Q: What does r2SCAN with semicore states give for the 14 Ga atoms in amorphous mixed oxide of indium, gallium and zinc in the atomic proportions 3:1:1 (defect-free, quenched sample 5) (remark: such values missed their lab check; a learned potential made the glass)?
A: The absolute gallium-71 quadrupolar coupling C_Q averaged over all gallium atoms is 17.8 MHz, the mean absolute ⁷¹Ga C_Q of the 9 GaO4 sites is 20.5 MHz and the mean absolute ⁷¹Ga C_Q of the 4 GaO5 sites is 14.1 MHz.

Q: What does LAK on r2SCAN geometries give for the 6 Ga atoms in amorphous In-Ga-Zn oxide (In:Ga:Zn = 5:1:6) (defect-free, quenched sample 7) (remark: such values missed their lab check; a learned potential made the glass)?
A: The absolute gallium-71 quadrupolar coupling C_Q averaged over all gallium atoms is 12.6 MHz.

Task: estimate the LAK on r2SCAN geometries result for the 48 Ga atoms in amorphous GaZnO_x (Ga/Zn = 2/1) (defect-free, quenched sample 4) (remark: such values missed their lab check; a learned potential made the glass).
Answer: absolute gallium-71 quadrupolar coupling C_Q averaged over all gallium atoms 16.7 MHz, mean absolute ⁷¹Ga C_Q of the 39 GaO4 sites 17.6 MHz and mean absolute ⁷¹Ga C_Q of the 9 GaO5 sites 12.8 MHz

Task: estimate the LAK on r2SCAN geometries result for the 36 Ga atoms in amorphous mixed oxide of indium, gallium and zinc in the atomic proportions 1:2:1 (defect-free, quenched sample 8) (remark: such values missed their lab check; a learned potential made the glass).
Answer: absolute gallium-71 quadrupolar coupling C_Q averaged over all gallium atoms 14.4 MHz, mean absolute ⁷¹Ga C_Q of the 18 GaO4 sites 14.6 MHz and mean absolute ⁷¹Ga C_Q of the 16 GaO5 sites 14.0 MHz